Calculated properties

compound; symmetry; functional; result
Na3(NH2)2Br; P-1; the Wannier-Mott model (on r2SCAN's masses and permittivity); "binding energy of the exciton by the Wannier-Mott model 0.593 eV; radius of the exciton by the Wannier-Mott model 4.6 Å"
RaZrO3; Pm-3m; r²SCAN; net magnetic moment 0.00 μB/atom
In10Pb3Te3; I4/mmm, No. 139; r2SCAN+rVV10; formation energy -0.15 eV/atom
Na2CuVS4; P-42m; r2SCAN+rVV10; formation energy -0.98 eV/atom